Computed values

BaBiSeS in R3m / mBEEF / DOS within ~0.2 eV of E_F 0.495 states/eV per atom / Fermi-surface average of v_F 3.683 10⁵ m/s
BiSbS3 in No. 12 / HSE06 / DOS within ~0.2 eV of E_F 0.123 states/eV per atom
TiV2Cu in No. 99, on the lattice of TiNb2Cu / PBEsol+SOC / DOS within ~0.2 eV of E_F 1.444 states/eV per atom / Fermi-surface average of v_F 1.976 10⁵ m/s
Co7Cu in Fm-3m / revTPSS / DOS within ~0.2 eV of E_F 1.116 states/eV per atom / spin polarization P close to the Fermi level -76.21 % / maximum site-projected spin moment 1.729 μ_B